Sr2ZnO3 (3 1 0) (space group Cmc2_1, orthorhombic) / r2SCAN / ionization potential 3.96 eV